First-principles data

We ran r2SCAN on the C_i–Sc_Si pair in 4H-CSi (4H polytype, charge -1, on the Si site with 4 C at 1.88 to 1.89 Å and the C site with 4 Si at 1.89 Å, atom: Sc with 6 C at 2.10 to 2.72 Å, part of the defect) and found that its Bader charge of Sc (ground state) is 1.64 e. When zb-GaN:Zn,W with Zn on 6.25% and W on 2.08% of cation sites (stress-free, one quasi-random Ga44Zn3WN48 cell) is calculated with PBEsol (remark: not checked against measurements), the energy relative to the wurtzite phase is 1.0 meV per formula unit. When the RhH2Cl···H2 precursor complex on the gas-phase protolysis pathway to RhH3 + HCl (singlet) is calculated with ωB97X-D3(BJ), the entropy at 298 K and 1 bar relative to the separated reactants is -112.7 J/(mol K), the Rh-H distance (additional bond between the two reactants) is 1.67 Å, the Rh-H Mayer bond order (additional bond between the two reactants) is 0.42 and the total Hirshfeld charge on the first reactant's atoms is -0.05 e. When interstitial Cl (Cl_i) diffusion in CoSi (P213) is calculated with r2SCAN+rVV10 on rescaled r2SCAN geometries (remark: not checked against measurements; the small cell strains the interstitial, raising its energy; the small cell strains the saddle, raising its energy; an unconverged hop may be higher; a lower path may have been missed), the migration barrier for diffusion in three dimensions (without zero-point energy) is 0.69 eV and the migration barrier for diffusion in three dimensions (with zero-point energy from r2SCAN) is 0.68 eV.